* Ag2CuAl4 (Imm2), (010) surface, 9.6 Å slab: DFT (PBEsol) (remark: doubtful) mean density of states in a window of roughly ±0.2 eV centred on E_F 0.391 states/eV per atom
* Y5Sc4In4 (I4/m), (101) surface, 13.2 Å slab: r²SCAN+D3(BJ) mean density of states in a window of roughly ±0.2 eV centred on E_F 1.000 states/eV per atom
* Zr3NbS8 (R-3m), atomically thin sheet, 1 layer thick: v2-sregTM mean density of states in a window of roughly ±0.2 eV centred on E_F 0.440 states/eV per atom
* Ta2WB2 (P4/mbm), (100) surface, 18.2 Å slab: HSE06 hybrid DFT mean density of states in a window of roughly ±0.2 eV centred on E_F 0.262 states/eV per atom
* Ir2Co2NiAl5 (P2/m), (110) surface, 5.3 Å slab: r2SCAN meta-GGA mean density of states in a window of roughly ±0.2 eV centred on E_F 0.585 states/eV per atom
* ordered Ag2Te0.5Se2.5 (I4/m): r²SCAN+SOC mean density of states in a window of roughly ±0.2 eV centred on E_F 0.485 states/eV per atom
* Ta3C2 (R-3c): DFT (PBEsol) mean density of states in a window of roughly ±0.2 eV centred on E_F 0.472 states/eV per atom
* MgIrP (Pnma), (100) surface, 6.4 Å slab: DFT (PBEsol) mean density of states in a window of roughly ±0.2 eV centred on E_F 0.494 states/eV per atom